Simulation summary

- 4H-SiC (No. 186), Rh_Si defect, 4H phase, 1×10²⁰ cm⁻³ defects on Si h sites, charge state +1, without free-carrier scattering, orientationally averaged: r2SCAN + T-matrix and Boltzmann transport (remark: this method missed its lab check on dopants that give free carriers) lattice thermal conductivity κL at 300 K in the mass-only approximation for defect scattering 183 W m⁻¹ K⁻¹